Computed values

Calculations on an ordered monolayer of the phosphonic acid C12H27O3P (R-PO(OH)2 → RPO3* + H2, R = dodecyl) on (111) face of bare copper (areal density 5.21 nm⁻², 2-molecule supercell) with rev-vdW-DF2 (remark: not checked against measurements) yield a work function of the bare surface of 5.07 eV.
Calculations on an ordered monolayer of the phosphonic acid C10H6F17O3P (R-PO(OH)2 → RPO3H* + ½ H2, R = 1H,1H,2H,2H-perfluorodecyl) on (111) face of bare gold (areal density 3.43 nm⁻², 1-molecule supercell) with optB88-vdW on rev-vdW-DF2 geometries (remark: not checked against measurements; noisy by about 0.05 eV; without the herringbone reconstruction) yield a work function of the bare surface of 5.48 eV.
Calculations on an ordered monolayer of the carboxylic acid C12H24O2 (R-COOH → RCOO* + ½ H2, R = undecyl) on (110) face of bare molybdenum (areal density 4.09 nm⁻², 2-molecule supercell) with optB88-vdW on rev-vdW-DF2 geometries (remark: not checked against measurements; noisy by about 0.05 eV) yield a work function of the bare surface of 4.85 eV.
Calculations on an ordered monolayer of the thiol C2H6S (R-SH → RS* + ½ H2, R = ethyl) on (0001) face of bare ruthenium (areal density 5.29 nm⁻², 1-molecule supercell) with optB88-vdW on rev-vdW-DF2 geometries (remark: not checked against measurements; noisy by about 0.05 eV) yield a work function of the bare surface of 5.32 eV.
Calculations on an ordered monolayer of the thiol C2H6S (R-SH → RS* + ½ H2, R = ethyl) on bare W(110) (3.54 molecules per nm², 1 per cell) with optB88-vdW on rev-vdW-DF2 geometries (remark: not checked against measurements; noisy by about 0.05 eV) yield a work function of the bare surface of 5.05 eV.